Simulation summary

formula & symmetry & method & mean atomic volume [Å³/atom] \\
\hline
xenon & P6$_{3}$/mmc & HSE06+D3 & 72.1 \\